## bare Cu(111), surface Cu atom (bonded to 9 Cu, and to S of the adsorbate; 0.1 Å above the adsorbate-free surface's top heavy atom; one of 4 alike) beside reacted Me2S2 (split into 2 × CH3S (on Cu)), coverage 1.14 per nm²
r2SCAN+rVV10 results
remark: other products may be lower
shortest Cu–Cu bond length: 2.51 Å
d_max(Cu–Cu): 2.58 Å
Cu–S(ads) bond length: 2.25 Å